Formula; Space group; Case; Method; Remark; Result; expt.
BeHg3STe3; R3m; -; rVV10; -; electronic density of states near the Fermi level (within about 0.2 eV) 0.060 states/eV per atom; -
YPt3B2; P6/mmm; -; r2SCAN+SOC; -; electronic density of states near the Fermi level (within about 0.2 eV) 0.548 states/eV per atom; -
cesium hexafluorocobaltate(IV) (Cs2CoF6); Fm-3m, cubic; -; DFT-PBEsol; -; "electronic density of states near the Fermi level (within about 0.2 eV) 0.898 states/eV per atom; spin polarisation of the electronic states near the Fermi level -100 %; highest spin moment of any atom 0.790 Bohr magnetons"; -
Co3Fe2Mn5; P4/mmm, tetragonal; -; DFT-PBEsol; doubtful: the average over energy may be far from the value at the Fermi level itself, and can even change the other way; electronic density of states near the Fermi level (within about 0.2 eV) 0.969 states/eV per atom; -
Ti2Ca2As2OCl2; I4/mmm, tetragonal; biaxial ε∥ = -0.75%, (001) plane; DFT-PBEsol; -; "electronic density of states near the Fermi level (within about 0.2 eV) 0.465 states/eV per atom; highest spin moment of any atom 0.000 Bohr magnetons; energy relative to the unstrained structure 1.474 meV/atom; average in-plane stress (σxx + σyy)/2 (tensile > 0) -1.678 GPa"; -
SnZrHfTe6; P3m1, trigonal; biaxial ε∥ = +1.6%, (11-20) plane; DFT (LDA); -; electronic density of states near the Fermi level (within about 0.2 eV) 0.293 states/eV per atom; -
rock-salt neptunium monosulfide; -; biaxial ε∥ = +1.6%, (001) plane; DFT-PBEsol; -; "electronic density of states near the Fermi level (within about 0.2 eV) 3.087 states/eV per atom; Fermi velocity averaged over the Fermi surface 1.128 10⁵ m/s; spin polarisation of the electronic states near the Fermi level 78.90 %; highest spin moment of any atom 3.639 Bohr magnetons; average in-plane stress (σxx + σyy)/2 (tensile > 0) 4.602 GPa"; unstrained NpS (NaCl type, Fm-3m): ordered moment 0.9 μB (for Np)
MoPd3Si2; P4/mmm; -; DFT-PBEsol; -; "electronic density of states near the Fermi level (within about 0.2 eV) 0.627 states/eV per atom; isotropic shear modulus μ (Hill approximation) 44.48 GPa; Hill-averaged Young's modulus 124.6 GPa; C11 269.8 GPa; C12 157.8 GPa; C13 194.9 GPa"; -
Zr5C4O; R-3m, rhombohedral; -; DFT-PBEsol; -; "electronic density of states near the Fermi level (within about 0.2 eV) 0.298 states/eV per atom; isotropic shear modulus μ (Hill approximation) 154.1 GPa; Hill-averaged Young's modulus 376.2 GPa; C11 441.0 GPa; C12 112.1 GPa; C13 130.4 GPa"; -
VSn2Se6; C2/m; +2% uniaxial strain along [010]; vdW-DF-C09; -; "electronic density of states near the Fermi level (within about 0.2 eV) 0.554 states/eV per atom; spin polarisation of the electronic states near the Fermi level 76.32 %; highest spin moment of any atom 1.307 Bohr magnetons"; -
CrCuPd6; P4/mmm; -; DFT-PBEsol; not the ground state; "electronic density of states near the Fermi level (within about 0.2 eV) 1.407 states/eV per atom; spin polarisation of the electronic states near the Fermi level 35.39 %; isotropic shear modulus μ (Hill approximation) 66.68 GPa; Hill-averaged Young's modulus 179.3 GPa; C11 300.3 GPa; C12 115.4 GPa"; -
SnGeSe4; C2/m, monoclinic; cell parameters taken from SnPtSe4; r2SCAN+rVV10; -; electronic density of states near the Fermi level (within about 0.2 eV) 0.225 states/eV per atom; -